DFT results

With SevenNet-0 (machine-learned potential), we obtain for Hf2CB (P4/nmm) a V/N of 13.2 Å³ per atom.
With MACE-MPA-0 (machine-learned potential), we obtain for orthorhombic Y₄AsP₂Te (Cmmm) (constrained to the Sc₄AsP₂Te lattice) a lowest optical phonon frequency at Γ (imaginary shown as negative) of 78.74 cm⁻¹.
With DFT (LDA), we obtain for rhombohedral In₂GaNaBr₆ (R-3) a CBM effective mass of 1.80 mₑ.
Calculations on Ba2SrCaO4 (P2/m) with PET-MAD-S 1.6+D3(BJ) (machine-learned potential) (remark: without LO-TO splitting) yield a highest phonon wavenumber at q = 0 (without LO–TO splitting) of 446 cm⁻¹.
Calculations on tetragonal IrBa₂O₄ (I4/mmm) (+2.4% [100]/[001] shear strain) with DFT-HSE06 yield a lowest optical phonon frequency at Γ (imaginary shown as negative) of 94.55 cm⁻¹.
Calculations on Ti3Zn2In (Cmmm) with r²SCAN+D3(BJ) yield a heat of formation of -0.27 eV per atom.
Calculations on triclinic Sn₄Ge₂Si₃C₃ (P1) with DFT-HSE06 yield a heat of formation of 0.69 eV per atom.
With DFT-r2SCAN, we obtain for hexagonal YSi₂ (P6/mmm) (under uniaxial strain of +3.6% in the [1-100] direction, other dimensions fixed) (remark: doubtful) an E_strained − E_unstrained of 6.408 meV/atom.
With DFT-HSE06, we obtain for KCdSbCl6 (P312) (-2% biaxial strain in the (0001) plane) a computed E_g of 4.37 eV.
With r²SCAN-L, we obtain for rhombohedral Ag₃K₂RbSb₂ (R-3m) a heat of formation of -0.42 eV per atom.
Calculations on monoclinic ordered SrNiRuSi₁.₅Ge₀.₅ (C2) (+0.75% biaxial strain parallel to (001)) with DFT-PBEsol yield a lowest optical phonon frequency at Γ (imaginary shown as negative) of 109.4 cm⁻¹.
Calculations on orthorhombic GaInS₃ (Cmc2₁) with HSE06+D3(BJ) yield a V/N of 21.5 Å³ per atom.